Simulation summary

Crystal	Symmetry	System	Functional	Result
GaSrSiH	P3m1, #156	+1% biaxial strain in the (0001) plane	PET-MAD-S 1.6 (machine-learned potential)	energy relative to the unstrained cell 1.656 meV/atom; mean in-plane stress, positive in tension 1.390 GPa
strontium gallium tin hydride SrGaSnH	P3m1, #156	+0.8% biaxial strain in the (0001) plane	HSE06@PBE	calculated band gap 0.93 eV